Computed values

Within r2SCAN, neutral antisite Au on the Y sublattice (AuY) in Y2PdAu3Ga4 [P-4m2, #115] (30 atoms per supercell) is found to have a N(E) within ~0.4 eV of EF of 0.396 states/eV per atom.
Within HSE06, Ag2CdSiS2Se2 [P1, #1] is found to have an electron band mass of 0.18 m₀.
A sheet of USeO5 [P21/m] (2 layers) was studied in rVV10, where its cleavage energy equals 0.55 J/m2.
a (10-10)-oriented Sc4Rh2CuZn surface [R-3m, #166] (5.3-Å-thick slab) was studied in PBEsol, where its N(E) within ~0.2 eV of EF equals 0.896 states/eV per atom.